Computed values

Within r2SCAN meta-GGA, a Zn atom (bonded to 4 O; 3.49 Å from the defect) at an O vacancy holding one H (charge +1; as H on metal; the missing O was bonded to 2 In, 1 Ga and 1 Zn; nearest metals Ga at 1.7 Å, Zn at 2.0 Å, In at 2.6 Å, In at 2.9 Å and Ga at 3.2 Å) in amorphous InGaZnO4 of low density (5.53 g/cm³) (remark: not checked against measurements; a learned potential made the glass; without the cell's charged background, about 0.2 eV higher per unit of positive charge; with the core hole its sign may differ) is found to have a Zn 1s binding energy shift in the initial-state approximation, relative to the Zn mean in the pristine film of 0.03 eV and a Zn 1s binding energy shift in the initial-state approximation, relative to the same atom without the defect of 0.05 eV.